We ran r2SCAN+SOC on ordered Sr0.5Ca0.5Pt3Ga2 (space group P6/mmm) and found that its ΔH_mix relative to SrPt3Ga2 (P6/mmm) and CaPt3Ga2 (P6/mmm) is 1.027 meV/atom.